Compound, Space group, System, Functional, Result
AlGa6P6As, "R3m, rhombohedral", "neutral Ga-site vacancy (site 3 of 6), 42-atom supercell, elemental reference states", DFT (r2SCAN), defect formation energy 4.6 eV
Ta2HfSe6, "C2/m, monoclinic", "freestanding sheet, 2L", HSE06+D3(BJ), computed band gap 0.0 eV